Computed values

Crystal	Symmetry	Case	Theory	Result
HfMo₂CrN₄	Pm, #6	neutral Hf monovacancy (VHf) (site 2 of 2), 32-atom cell, from the pure elements	MACE-MPA-0 (machine-learned potential)	formation enthalpy 1.25 eV
ordered Hf₀.₅Zr₀.₅Ge (010)	Pmc2₁, #26	5.3 Å film	PBEsol	DOS near EF (about ±0.2 eV) 1.184 states/eV per atom
Na₂PdCl₆ (sodium hexachloropalladate)	R3̄, #148	-	SevenNet-0+D3(BJ) (machine-learned potential)	V/N 22.6 Å^3/atom
Ge2Si	P-3m1	C substituting for Si (next to 3 Ge and 1 Si), 1 in 12	r2SCAN	unit cell dimension a 3.915 angstrom; length of lattice vector c 19.14 angstrom; mean dopant-site bond length (CN = 4) 2.080 angstrom; volumetric strain based on volume per atom -2.882 %